Formula, Space group, Theory, Remark, Zr5O8–Zr5Se8 mixing energy (R-3m endmembers as reference) [meV atom⁻¹]
Zr5Se5O3, "Cm, No. 8", MACE-MPA-0 (machine-learned potential), doubtful: the cell and its end members may not have kept one structure, 15.81